Computed values

rev-vdW-DF2//r²SCAN+rVV10 gives the reaction O-H* + MoO2Cl2 → O-MoO2Cl* + HCl (first ligand exchange) on monoclinic HfO2(-111) with hydroxyl coverages of 2.3 OH/nm² (terminal) and 2.3 OH/nm² (bridging) (A = 1.31 nm² per surface cell) (remark: r2SCAN+rVV10 missed its lab check on barriers; the saddle covers only part of the step) an activation barrier (from the adsorbed state) of 0.60 eV, a transition-state energy (relative to the separated reactants) of -1.22 eV, a reverse barrier (from an intermediate) of 0.61 eV and an overall barrier (largest rise from any state to a later one, desorption included) of 0.70 eV.
transition-state theory on optB88-vdW//r²SCAN+rVV10 gives the reaction [C3H8N]* + HfCp(NMe2)3 → NMe2* + [C3H8N]Hf(C5H5)(NMe2)2* (HfCp(NMe2)3 = (cyclopentadienyl)tris(dimethylamido)hafnium) at a full inhibitor layer of trimethylamine (bound by NMe3 → C3H8N* + ½ H2; 3.2 per nm²), less one molecule per cell, on pristine Ru(0001) (surface cell area 1.57 nm², p = 10 Pa) (remark: not checked against measurements; a product has no bond to the surface, and might desorb; an unconfirmed saddle; the product can fall back, so it assumes a further step that takes 1 s; with estimated vibrations) a log10 of the net rate per site in s⁻¹, ignoring competing reactions (150 °C) of -15.4, a log10 of the net rate per site in s⁻¹, ignoring competing reactions (250 °C) of -16.1 and a log10 of the net rate per site in s⁻¹, ignoring competing reactions (350 °C) of -16.8.
HSE06 ΔSCF on r²SCAN+rVV10 geometries gives a C atom (in C2H7HfO3Zn; bonded to 2 H, C and Zn) of the adsorbed product of the step Hf-O-H* + ZnEt2 → Hf-O-ZnEt* + C2H6 (earlier: HfCl4 binds at O-H and loses Cl as HCl, then H2O replaces the grafted group's Cl with OH, releasing HCl (three times)) on α-cristobalite SiO2(101) surface with 4.9 single silanol groups per nm² (at a coverage of 0.61/nm²) (remark: its lab check passed, but had no case like this; the product may have lower forms) a core-level C 1s binding energy (from the vacuum level of the adsorbate-free surface, calibrated to one measured line) of 289.51 eV.
PBEsol predicts that Hf_Al–V_Al defect complex in AlHf (Cmcm, #63) (remark: not checked against measurements) has a binding energy (positive if they attract) (Al vacancy and Hf on Al's site) of 0.29 eV.
PBEsol ΔSCF on r²SCAN+rVV10 geometries gives an N atom (bonded to 2 C and Zr, and to 2 Mo of the surface) of intact adsorbed Zr(NMe2)4 on p(2×1)-O/Mo(110) (0.5 ML, threefold hollow) (at a coverage of 0.89/nm²) (remark: not checked against measurements; partly dissociated, with a bond stretched by over 18%) a core-level N 1s binding-energy shift (relative to N bonded to 2 C and Zr in gaseous Zr(NMe2)4, after adding the adsorbate-free surface's work function) of 0.80 eV.
HSE06 on r²SCAN+rVV10 geometries predicts that B-doped layered hexagonal AlN (4.17% of cation sites, layers held flat) (on a wurtzite-phase (0001) template at -3% epitaxial strain, single quasirandom Al46B2N48 supercell) (remark: not checked against measurements) has an energy relative to the wurtzite film of 649.0 meV per formula unit.
PBEsol gives anatase-type TiO2 with Ti-site co-doping by 2 In and 1 Mo per 8 formula units (lowest-energy configuration found, zero stress, space group P1) (remark: not checked against measurements) a calculated band gap of 2.2 eV.
HSE06 predicts that interstitial N in a stack of monoclinic HfO2(010) between W(110) electrodes with 5.6 more O per nm² (1.7 Å from the electrode's outer plane at interface 1, 9.4×10¹³ per cm²) (remark: one site in one model; the defect moves or rebonds away from this site; only its sign was checked against measurements) has a shift of the electron barrier (positive if the effective work function rises) of 0.11 eV.
ωB97M-V//ωB97X-D3(BJ) gives gaseous TaHCl⁺ (cation of: chlorohydridotantalum) a ground-state spin multiplicity of 3.
r²SCAN+rVV10 predicts that the reaction Hf-N + H2O → Hf-OH + H-N of one molecule with one Hf-N bond in amorphous Hf2Si2O5N2 (mean over 3 typical bonds) (remark: barely checked against measurements; a learned potential made the glass; probably about 0.2 eV too low, to judge by coupled cluster on molecules; the search is unsure in glasses with a metal; many such bonds gave no path; at some sites the attacked bond doesn't fully break; at some sites a higher saddle may lie on the way) has a transition-state energy (relative to the free gas and the empty glass) of 0.68 eV.
optB88-vdW//r²SCAN+rVV10 predicts that the reaction PhSH → SH* + C6H5* (PhSH = benzenethiol) on pristine Cu(111) (A = 0.88 nm² per cell) (remark: not checked against measurements) has a reaction energy (from the separated reactants to the adsorbed products) of -0.86 eV.
r2SCAN predicts that an O atom (bonded to 1 Ga and 2 Zn; 3.01 Å from the defect) at an O vacancy holding two H (charge 0; as two H on metals; the missing O was bonded to 1 In, 1 Ga and 1 Zn; nearest metals Ga at 1.8 Å, Zn at 2.2 Å, In at 2.3 Å, Zn at 2.8 Å and Ga at 3.6 Å) in InGaZnO4 (amorphous) (remark: not checked against measurements; a learned potential made the glass; includes a lasting rearrangement of the glass; with the core hole its sign may differ) has an initial-state O 1s binding-energy shift (relative to its element's mean in the defect-free film) of -0.14 eV and an initial-state O 1s binding-energy shift (relative to the same atom without the defect) of 0.31 eV.
harmonic transition-state theory on optB88-vdW//rev-vdW-DF2 gives I loss from SiI2OC(CH3)(CHC(CH3)(O))* to give SiIOC(CH3)(CHC(CH3)(O))* + I* on RhSi(011) (MnP-type, Si-terminated, axis convention b < a < c) (remark: the same calculation in rev-vdW-DF2 missed its lab check on barriers; the barrier may be too low, as DFT didn't follow the whole path) a log10 of the forward rate constant in s⁻¹ (200 °C) of 8.6, a log10 of the forward rate constant in s⁻¹ (300 °C) of 9.3, a log10 of the forward rate constant in s⁻¹ (400 °C) of 9.7 and a log10 of the backward rate constant in s⁻¹ (300 °C, per site at unit coverages) of 4.7.
r²SCAN molecular dynamics predicts that a primary N recoil in Si3N4 (β-Si3N4 structure, PKA off the threefold axes with 3 Si neighbors, 182-atom supercell, 0 K, recoil direction ~3° from [0001] and 34° from the direction to a bonded neighbor, impact parameter 0.1 Å with the N atom 2.9 Å ahead, single trajectory, PKA energy 29.7 eV) has a number of vacant N sites left of 1, a number of vacant Si sites left of 0.00, a number of atoms left out of place (interstitial, shifted or on another element's site) of 2, a number of atoms that took a like atom's site of 0.00 and a final distance of the struck atom from its site of 2.0 Å.
LAK on r²SCAN geometries predicts that a Zn atom (bonded to 4 O; 2.79 Å from the defect) at interstitial H (charge -1; as H on metal; nearest metals Zn at 1.6 Å, In at 1.9 Å, Zn at 2.7 Å, Zn at 2.8 Å and Zn at 2.8 Å) in amorphous In-Zn oxide (In:Zn = 1:2) (remark: such values missed their lab check; a learned potential made the glass; the structure isn't a minimum in HSE06; usually not the lowest form at this charge) has a quadrupole coupling C_Q of ⁶⁷Zn of -18.4 MHz.
r²SCAN ΔSCF on r²SCAN+rVV10 geometries predicts that an O atom (in OH; bonded to H, and to Ti of the surface; donating an H bond to O) of reacted MeSO3H (split into CH3O2S (on Ti) and OH (on Ti)) on bare TiN(100) surface (at a coverage of 0.86/nm²) (remark: not checked against measurements; other products may be lower) has a core-level O 1s binding-energy shift (relative to O bonded to H and S in gaseous MeSO3H, after adding the adsorbate-free surface's work function) of -6.73 eV, an initial-state part of the O 1s shift (relative to O bonded to H and S in gaseous MeSO3H, after adding the adsorbate-free surface's work function) of -3.46 eV and a final-state (screening) part of the O 1s shift (relative to O bonded to H and S in gaseous MeSO3H, after adding the adsorbate-free surface's work function) of -3.27 eV.
DD-r²SCAN gives the (Sb_Si–Cl_i) defect complex in Si-I (M_tot = 0 μ_B at q = +2, M_tot = 1 μ_B at q = +1) (remark: one charge is never the lowest (negative U); the pair isn't bound at some charges; such values missed their lab check) a vertical photoionization energy (electron release from charge +1) of 0.80 eV and a vertical emission energy if radiative (hole capture at charge +1) of 0.35 eV.
r²SCAN+rVV10 gives the band of the antisymmetric deformation of CH3 bonded to Si (6 modes per cell) at the reacting site after the step O-H* + SiMe3(NMe2) → O-SiMe3* + HNMe2 on hydroxylated wurtzite ZnO(0001), with 5.6 bridging OH per nm² (1.1 nm² cell) (remark: not checked against measurements; the slab has an unscreened polarization field; the product may have lower forms) an infrared intensity (per cell, field normal to the surface) of 4.8 km/mol.
ωB97M-V/SMD//B3LYP-D4 with no outer waters gives aqueous [AuI3]²⁻ (trigonal planar, singlet) an intrinsic atomic orbital charge on Au of 0.31 e and a mean intrinsic atomic orbital charge per I ligand of -0.77 e.
HSE06 at r²SCAN's lattice predicts that the (Al_Ga–H_i) defect complex in α-GaN (Cs-symmetric defect, net charge -1) has a bond length Al-H (at the defect) of 1.764 Å.
HSE06 gives interstitial W in α-Al2O3 (R-3c) (with the pure elements as reservoirs) (remark: a lower state may be missing; the guest may have taken a host atom's site; a hybrid suits this metal reservoir poorly; not checked against measurements) a formation energy with Fermi level in mid gap of 9.65 eV, a most stable charge with Fermi level in mid gap of 3 e, a formation energy with Fermi level at valence band top (charge +5) of -7.50 eV, a formation energy with Fermi level at valence band top (charge +4) of -5.60 eV and a formation energy with Fermi level at valence band top (charge +3) of -2.52 eV.
PBEsol on rescaled r²SCAN geometries predicts that an extra C atom in amorphous W2N (mean over cells, without zero-point energy) (remark: not checked against measurements; for H in metallic glasses such barriers are mostly above the measured ones; a learned potential made the glass) has an activation energy of permeation (per atom, from diamond) of 1.97 eV.
LAK on r²SCAN geometries gives an In atom (neighbours O at 2.06, 2.09, 2.11, 2.11 and 2.29 Å; nearest metal Zn at 3.10 Å; 2.42 Å from the defect) at an O vacancy (charge +1; the missing O was bonded to 3 In; nearest metals In at 2.2 Å, In at 2.2 Å, In at 2.4 Å, Zn at 3.2 Å and Zn at 3.4 Å) in amorphous oxide of In and Zn in the atomic ratio 1:1 (remark: not checked against measurements; a learned potential made the glass; it may ionize in a larger cell; the isotropic part lacks core polarization; this form is never the stable one in HSE06) an isotropic ¹¹⁵In hyperfine coupling of 104 MHz, a principal ¹¹⁵In hyperfine value (smallest in size) of 98.0 MHz, a principal ¹¹⁵In hyperfine value (middle in size) of 98.0 MHz and a principal ¹¹⁵In hyperfine value (largest in size) of 115 MHz.
HSE06 predicts that a Si dangling bond (backed by two Si and one Ge) with added H near the interface of HfO2/SiO2 on Si0.75Ge0.25(001) strained to Si (Si0.75Ge0.25 side, 0.5 Å from interface 1, i.e. the upper (001) face of Si0.75Ge0.25 meeting SiO2) (remark: one site in one model; a lower structure may be missing; this method missed its lab check) has a binding energy (positive if bound) relative to a free H atom (charge 0 before and after) of 3.46 eV, a binding energy (positive if bound) relative to a free H atom (Fermi level at the VBM of Si0.75Ge0.25) of 3.46 eV, a binding energy (positive if bound) relative to a free H atom (Fermi level at mid-gap of Si0.75Ge0.25) of 3.46 eV and a binding energy (positive if bound) relative to a free H atom (Fermi level at the CBM of Si0.75Ge0.25) of 3.12 eV.
r2SCAN predicts that cleavage fracture along a (110) sheet of H_i defects in GaAs (F-43m, #216) (8.8 H nm⁻² = 2 H per 2D primitive cell, cell charge q = 0, layer spacing d = 2.00 Å at the cut, both sides (Ga + As)-terminated) (remark: the guests' form in the crystal is probably only metastable) has a rigid separation energy (at a rigid opening of 2.2 Å) of 2.100 J/m² and a rigid separation energy (rigidly separated, far apart) of 2.285 J/m².
HSE06 gives a K_i center in zinc-blende Si0.5Ge0.5 (F-43m, #216) (ordered alloy, lowest-energy configuration along the migration path) (remark: a rival form or path lies close; not checked against measurements) a relaxation volume (charge +1, Fermi level at the valence band top) of 28.6 Å³ and a relaxation volume (charge +1, Fermi level at the conduction band bottom) of 25.8 Å³.
HSE06 (relaxed in HSE06) gives H interstitial in amorphous In-Ga-Zn-O (In:Ga:Zn = 4:1:1) (174-atom supercell, sample 4, E_F at the CBM, referenced to ½H2) (remark: a learned potential made the glass; the activation energy is too high, to judge by measurements) a lowest formation energy plus long-range migration barrier (charge +1) of -0.07 eV.
one-shot HSE06 on r²SCAN+rVV10 orbitals and geometries predicts that a free-standing (100) slab of tetragonal (P42/nmc) ZrO2 with 8 cation layers (hkl in the 3.6 × 3.6 × 5.2 Å cell setting, 1 H2O/37 Å² adsorbed on each face) (remark: the same calculation in r2SCAN+rVV10 missed its lab check; it may have no barrier to the lower form; rough, as the bare film leaves this phase; only metastable) has an energy change from the bare film (per H2O taken up, negative if favorable) of -1.137 eV.
ωB97M-V//ωB97X-D3(BJ) gives gaseous Zr(OtBu)⁺ (triplet, cation of: (tert-butoxo)zirconium) (remark: the singlet is spin-contaminated, so the true gap is probably about twice this) an electronic energy of the singlet relative to the triplet of 0.16 eV.
DD-r²SCAN predicts that the (V_Si–V_Si) defect complex in 4H-SiC (Si_h–Si_k site pair, M(q = -2) = 6 μ_B, M(q = -3) = 5 μ_B, metastable state for q = -2 and for q = -3) (remark: the same atoms are lower as another defect; the pair isn't bound at some charges; from an extrapolated curve; such barriers missed their lab check, and real ones can be far lower) has a classical capture barrier from the configuration-coordinate curves (electron capture at charge -2) of 0.08 eV.
HSE06 gives a silicon vacancy near the interface between SiO2 and Si(001) in model 3 (4.8 Å into the Si from interface 2, Si coordination 4) (remark: one site in one model; a nearby site is lower; a lower state of another sort isn't counted; not converged with the cell's size; this method missed its lab check) an effective correlation energy U (charge +1) of 0.22 eV.
B2GP-PLYP-D3(BJ)//ωB97X-D3(BJ) predicts that the gas-phase dissociative electron attachment e⁻ + Si(NMe2)2 → Si(NMe2)⁻ + NMe2 (remark: not checked against measurements; a ground state's spin is unsure) has a thermochemical threshold energy at 0 K of 3.45 eV.